Calculated properties

At the r²SCAN level, a neutral vacancy on the indium sublattice (V(In)) (site 1 of 3) in Sc4In3AlN8 [R3m] (48-atom host supercell) shows a mean outward NN displacement Δr around the defect of 0.138 angstrom and a maximum atomic displacement in the host lattice of 0.168 angstrom.
According to r²SCAN, a neutral vacancy on the aluminum sublattice (V(Al)) in Ta2PdAl3 [P63/mmc] (36-atom host supercell) has a mean outward NN displacement Δr around the defect of -0.041 angstrom and a maximum atomic displacement in the host lattice of 0.230 angstrom.
At the r²SCAN+D3(BJ) level, a neutral vacancy on the tungsten sublattice (v(W)) (site 3 of 3) in W3VS7Te [P3m1] (36-atom host supercell) shows a mean outward NN displacement Δr around the defect of 0.028 angstrom and a maximum atomic displacement in the host lattice of 0.329 angstrom.
According to r²SCAN, a neutral vacancy on the beryllium sublattice (V(Be)) in LiBeAs [P63mc] (72-atom host supercell) has a mean outward NN displacement Δr around the defect of -0.147 angstrom and a maximum atomic displacement in the host lattice of 0.534 angstrom.
According to r²SCAN, a neutral Zr-on-In antisite in Zr3InN2 [P63/mmc] (36-atom cell) has a mean outward NN displacement Δr around the defect of 0.004 angstrom and a maximum atomic displacement in the host lattice of 0.029 angstrom.
At the r²SCAN+D3(BJ) level, a neutral Cl vacancy (site 2 of 3) in TiN3Cl3 [P-1] (28-atom cell) shows a mean outward NN displacement Δr around the defect of 0.389 angstrom and a maximum atomic displacement in the host lattice of 0.475 angstrom.
At the r²SCAN level, a neutral vacancy on the molybdenum sublattice (V(Mo)) in TiTaWMo [F-43m] (32-atom host supercell) shows a mean outward NN displacement Δr around the defect of -0.053 angstrom and a maximum atomic displacement in the host lattice of 0.065 angstrom.
According to r²SCAN, a neutral vacancy on the arsenic sublattice (V(As)) in La6As2P3S [C2/m] (36-atom host supercell) has a mean outward NN displacement Δr around the defect of 0.061 angstrom and a maximum atomic displacement in the host lattice of 0.070 angstrom.
At the r²SCAN level, a neutral vacancy on the palladium sublattice (v(Pd)) (site 1 of 5) in ScVPd14 [P4/mmm] (32-atom host supercell) shows a mean outward NN displacement Δr around the defect of -0.027 angstrom and a maximum atomic displacement in the host lattice of 0.036 angstrom.
At the r²SCAN level, a neutral vacancy on the oxygen sublattice (v(O)) (site 1 of 3) in KVS2O8 [C2/m] (36-atom host supercell) shows a mean outward NN displacement Δr around the defect of -0.236 angstrom and a maximum atomic displacement in the host lattice of 0.256 angstrom.
According to r²SCAN, a neutral As-on-In antisite (site 2 of 4) in In8As7Sb [R3] (32-atom cell) has a mean outward NN displacement Δr around the defect of -0.104 angstrom and a maximum atomic displacement in the host lattice of 0.407 angstrom.
According to r²SCAN, a neutral Fe vacancy in alpha-FeSO4 [Cmcm] (36-atom cell) has a mean outward NN displacement Δr around the defect of 0.184 angstrom and a maximum atomic displacement in the host lattice of 0.224 angstrom.
At the r²SCAN level, a neutral vacancy on the oxygen sublattice (V(O)) (site 2 of 4) in FeAsO4 [P-1] (36-atom host supercell) shows a mean outward NN displacement Δr around the defect of -0.184 angstrom and a maximum atomic displacement in the host lattice of 0.360 angstrom.
According to GGA-PBEsol, a neutral cobalt-on-copper antisite defect (Co(Cu)) in La2CoCuO6 [R-3] (40-atom host supercell) has a mean outward NN displacement Δr around the defect of -0.055 angstrom and a maximum atomic displacement in the host lattice of 0.069 angstrom.
According to r²SCAN, a neutral vacancy on the nickel sublattice (V(Ni)) in YNiSi [I41md] (30-atom host supercell) has a mean outward NN displacement Δr around the defect of 0.090 angstrom and a maximum atomic displacement in the host lattice of 0.104 angstrom.
At the GGA-PBEsol level, a neutral Cr vacancy in CrAu3 [I4/mmm] (32-atom cell) shows a mean outward NN displacement Δr around the defect of -0.023 angstrom and a maximum atomic displacement in the host lattice of 0.046 angstrom.
According to r²SCAN, a neutral Co vacancy in MnCoPtZn [F-43m] (32-atom cell) has a mean outward NN displacement Δr around the defect of -0.031 angstrom and a maximum atomic displacement in the host lattice of 0.046 angstrom.
According to r²SCAN, a neutral vacancy on the zinc sublattice (V(Zn)) (site 1 of 5) in Cd3Zn5Se8 [Pmm2] (32-atom host supercell) has a mean outward NN displacement Δr around the defect of -0.093 angstrom and a maximum atomic displacement in the host lattice of 0.145 angstrom.
According to r²SCAN+D3(BJ), a neutral tellurium-on-indium antisite defect (Te(In)) (site 2 of 7) in In7GaTe3Se5 [P3m1] (48-atom host supercell) has a mean outward NN displacement Δr around the defect of 0.115 angstrom and a maximum atomic displacement in the host lattice of 0.703 angstrom.
At the r²SCAN level, a neutral Pd-on-Ga antisite in RhPdGa [I4mm] (27-atom cell) (remark: doubtful: the result may have an error that comes from the set-up or the analysis) shows a mean outward NN displacement Δr around the defect of 0.017 angstrom.
At the r²SCAN level, a neutral vacancy on the selenium sublattice (V(Se)) in BiSeO3Cl [P212121] (24-atom host supercell) shows a mean outward NN displacement Δr around the defect of -0.771 angstrom and a maximum atomic displacement in the host lattice of 2.215 angstrom.
According to GGA-PBEsol, a neutral vacancy on the nickel sublattice (V(Ni)) (site 6 of 7) in IrNi14Ga [Amm2] (48-atom host supercell) has a mean outward NN displacement Δr around the defect of -0.029 angstrom and a maximum atomic displacement in the host lattice of 0.083 angstrom.
At the GGA-PBEsol level, a neutral vacancy on the silicon sublattice (V(Si)) (next to 5 Fe, 2 Ir and 6 Si) in Fe3IrSi4 [R3] (32-atom host supercell) shows a mean outward NN displacement Δr around the defect of -0.040 angstrom and a maximum atomic displacement in the host lattice of 0.143 angstrom.
At the r²SCAN level, a neutral vacancy on the niobium sublattice (V(Nb)) in NbWCr2 [P4/mmm] (32-atom host supercell) shows a mean outward NN displacement Δr around the defect of -0.035 angstrom and a maximum atomic displacement in the host lattice of 0.055 angstrom.